DFT results

CCSD(T) with measured sublimation enthalpies predicts that the reaction Rh(Me-amd)(CO)2(g) + 5/2 O3(g) → Rh(s) + 2 HCN(g) + 3 CO(g) + 5/2 O2(g) + CH4(g) + 3/2 H2O(g) (Me-amd: N,N'-dimethylacetamidinate) has a reaction enthalpy at 298 K of -6.77 eV.

ωB97M-V with measured sublimation enthalpies predicts that the reaction Ru(MeCp)2(g) + 12 NH3(g) → Ru(s) + 12 HCN(g) + 19 H2(g) (remark: this method missed its lab check) has a reaction enthalpy at 298 K of 21.88 eV.

CCSD(T) with measured sublimation enthalpies gives the reaction MoOF4(g) + 2/9 (CH3)3CNH2(g) → Mo(s) + 7/9 CF2O(g) + 1/9 CO2(g) + 1/9 N2(g) + 22/9 HF(g) a reaction enthalpy at 298 K of 1.39 eV.

ωB97M-V with measured sublimation enthalpies gives the reaction Ir(cod)Cp(g) + 1/2 chd(g) → Ir(s) + cod(g) + 1/2 C6H6(g) + CpH(g) (chd: 1,3-cyclohexadiene, cod: 1,5-cyclooctadiene) (remark: this method missed its lab check) a reaction enthalpy at 298 K of 0.00 eV.